Fe2Co3Sn in P-3m1, in the unit cell of Fe2Co3Ge by r²SCAN => mean distance to the nearest neighbour 2.398 Å, mean distance from the Sn site to its 8 nearest neighbours 2.499 Å
CsCu3S2 in C2/m, on the lattice of TlCu3S2 by HSE => mean distance to the nearest neighbour 2.443 Å, mean distance from the Cs site to its 20 nearest neighbours 3.700 Å
Na2Ge2O5 in C2/m, in the unit cell of Na2Ti2O5 by r²SCAN => mean distance to the nearest neighbour 1.884 Å, mean distance from the Ge site to its 5 nearest neighbours 1.899 Å
ScCoSi in P4/nmm, in the unit cell of LuCoSi by GGA-PBEsol => mean distance to the nearest neighbour 2.481 Å, mean distance from the Sc site to its 9 nearest neighbours 2.833 Å
LaZn2Al2 in P4/mmm, in the unit cell of SrZn2Al2 by r²SCAN => mean distance to the nearest neighbour 2.722 Å, mean distance from the La site to its 16 nearest neighbours 3.400 Å
TaMnIrNi in Pmmm, in the unit cell of VMnIrNi by r²SCAN => mean distance to the nearest neighbour 2.590 Å, mean distance from the Ta site to its 12 nearest neighbours 2.625 Å
Ti2TaGe in Fm-3m, in the unit cell of Ti2TaSn by r²SCAN => mean distance to the nearest neighbour 2.843 Å, mean distance from the Ge site to its 8 nearest neighbours 2.843 Å
Nb6IrAl in Pm-3, in the unit cell of W6IrAl by r²SCAN => mean distance to the nearest neighbour 2.542 Å, mean distance from the Nb site to its 14 nearest neighbours 2.895 Å